Calculated properties

When the reaction MoO2Cl* + H2 → MoHO2* + HCl on amorphous Ta2O5 with 4.7 OH per nm², carrying the product of O-H* + MoO2Cl2 → O-MoO2Cl* + HCl (1.27 nm² cell, gas at 10 Pa) is calculated with transition-state theory on HSE06-D3(BJ)//r²SCAN+rVV10 (remark: not checked against measurements; one patch of a glass that a learned potential made; the precursor's own reaction is doubtful; the reference surface relaxed to a lower form; the slab has a lower form), the base-10 logarithm of the per-site net rate in s⁻¹ at 150 °C, assuming no competing reactions is -13.8, the base-10 logarithm of the per-site net rate in s⁻¹ at 250 °C, assuming no competing reactions is -10.7, the base-10 logarithm of the per-site net rate in s⁻¹ at 350 °C, assuming no competing reactions is -8.6 and the base-10 logarithm of the per-site net rate in s⁻¹ at 450 °C, assuming no competing reactions is -7.2. We ran r²SCAN+rVV10 on Ni(111) with an adatom (1.30 nm² slab cell) and found that its Φ is 4.60 eV. When the reaction Ti(N(CH3)2)2(Cp)* → Ti(N(CH3)2)2* + (Cp)* on Al-terminated Al3Ti(110) is calculated with optB88-vdW//rev-vdW-DF2 (remark: the same calculation in rev-vdW-DF2 missed its lab check; the saddle has no imaginary mode on a rigid slab; a much lower path may exist; DFT didn't follow the whole path), the ETS − EIS, with the adsorbed reactant as initial state is 1.74 eV. When Hf(MeCp)2Me(OMe) adsorbed on amorphous SiO2 with 2.1 OSiMe3 and 2.1 OH per nm² (adsorbed as the whole molecule, 0.69 per square nanometre) is calculated with r²SCAN+rVV10 (remark: one small patch, and a learned potential made the glass; the surface is metastable, as it has a lower form), the E_def,surf is 0.36 eV, the adsorbate distortion energy is 0.16 eV, the adsorbate-surface interaction energy relative to the deformed fragments is -1.59 eV and the nonlocal dispersion contribution to the adsorption energy is -0.91 eV. We ran PBEsol on r²SCAN geometries on a substitutional Al dopant in Ta (tantalum) (#229) (remark: not checked against measurements) and found that its impurity formation energy of Al with μ_Al = E_bulk(Al) is -0.19 eV. We ran HSE06 on Cu on Zn's site in zinc-blende ZnS (F-43m) (in its lowest form at each charge) (remark: not checked against measurements) and found that its ε(0/-1) − E_VBM at ΔV/V = -1.5% (hydrostatic) is 1.060 eV, its ε(0/-1) − E_VBM at ΔV/V = +1.5% (hydrostatic) is 1.079 eV, its charge transition level ε(0/-1) relative to the VBM at -2% biaxial strain in the (001) plane, most favorable defect orientation is 1.046 eV, its charge transition level ε(0/-1) relative to the VBM at +2% biaxial strain in the (001) plane, most favorable defect orientation is 1.070 eV, its defect level E(0/-1) − Ev in the most stable orientation, uniaxially stressed along [110] to -1% strain is 1.043 eV and its defect level E(0/-1) − Ev in the most stable orientation, uniaxially stressed along [110] to +1% strain is 1.070 eV. We ran HSE06 ΔSCF on r²SCAN geometries on an In atom (neighbours O at 2.06, 2.14 and 2.17 Å; H at 1.78 and 2.20 Å; nearest metal In at 3.35 Å; 1.78 Å from the defect) at an O vacancy holding two H (charge 0; as two H on metals; the missing O was bonded to 4 In; nearest metals In at 2.0 Å, In at 2.1 Å, In at 2.9 Å, In at 3.2 Å and In at 3.6 Å) in amorphous In2O3 (remark: not checked against measurements; a learned potential made the glass; the structure isn't a minimum in HSE06) and found that its In 3d binding energy relative to the average for indium in the defect-free film is 0.33 eV. When Bi on As's site at the intrinsic stacking fault on (111) in GaAs (gallium arsenide) (#216) (charge state 0) is calculated with r²SCAN (VASP), the ΔV_rel at a site remote from the fault plane is 15.2 Å3. When the reaction 31 Ni(CH2CHCH2)Cp(g) + 12 SiCl4(g) + 55 H2(g) → Ni31Si12(s) + 31 CpH(g) + 31 CH3CHCH2(g) + 48 HCl(g) is calculated with ωB97M(2) with measured sublimation enthalpies and rev-vdW-DF2's formation energy of the solid (remark: the same calculation in ωB97M-V missed its lab check), the ΔrH(298 K) is 27.95 eV. We ran PBE0-D3(BJ)//ωB97X-D3(BJ) on the electron-induced loss of a singly charged hydrogen cation from gas-phase NbH4 leaving neutral NbH3 and 2 free electrons (remark: not checked against measurements; a structure keeps a stray imaginary mode) and found that its thermochemical threshold at 0 K is 16.26 eV. We ran HISS on a near-interface Si dangling-bond defect backed by one Si and two O in SiO2 on Si(110) (1.4 Å into the amorphous SiO2 from interface 1, total charge 0, reaction: Si• + H2O → Si-OH + H) (remark: one path at one site in one model; the released atom ends up bonded, not free; an end point may not be fully relaxed; more than one step, with one saddle converged; the path dips below its start; not checked against measurements) and found that its forward reaction barrier is 0.64 eV. When a Zn atom (bonded to 4 O; 3.95 Å from the defect) at interstitial H (charge -1; as a hydroxyl; nearest metals Zn at 2.2 Å, Zn at 2.4 Å, In at 2.8 Å, Ga at 2.9 Å and Zn at 3.1 Å) in amorphous InGaZnO4 is calculated with r²SCAN (remark: not checked against measurements; a learned potential made the glass; metals trap two of the electrons, and in HSE06 such forms are almost never as stable as charge +1; includes a lasting rearrangement of the glass; without the cell's charged background, about 0.2 eV higher per unit of positive charge; with the core hole its sign may differ), the Zn 1s BE shift (initial state only) vs. mean Zn BE of the defect-free film is 0.29 eV and the initial-state zinc 1s core-electron binding energy minus that of the same atom without the defect is -0.29 eV.